Q: What does PBEsol give for Ti2CoCuAl4 (R-3m) (+1% biaxial strain in the (11-20) plane)?
A: The atomic volume is 14 A^3/atom.

Task: estimate the r2SCAN+rVV10 result for A15 V3Co (-2% axial strain in the [001] direction).
Answer: atomic volume 12 A^3/atom

Task: estimate the PET-MAD-S 1.6 (machine-learned potential) result for rhombohedral NaIF6 (R-3m, #166).
Answer: atomic volume 17 A^3/atom

Q: What does r²SCAN give for tetragonal Nb4CO2N (P4/mmm, #123)?
A: The atomic volume is 12 A^3/atom.